Calculated properties

At the TASK level, a Si dangling bond (backed by three N) near the interface of Si3N4 on the polar faces of Al0.25Ga0.75N (5.1 Å into the amorphous Si3N4 from interface 2, the N face, (000-1), of Al0.25Ga0.75N against Si3N4) (remark: one site in one model; the glass itself may hold the carrier; the same calculation in HSE06 missed its lab check) shows a thermodynamic charge-state transition energy (0/-1) from the valence band top of Al<sub>0.25</sub>Ga<sub>0.75</sub>N of 3.02 eV.